DFT results

HSE06 run on Cd2ZnSe3 in Imm2, no. 44, neutral vacant Se site finished: vacancy-induced Δμ_tot = 0.00 Bohr magnetons
BEEF-vdW, on RPBE's structures run on B20 NiSi in P213, (100) surface, slab: large finished: E_ads(H) from BEEF-vdW = -0.06 eV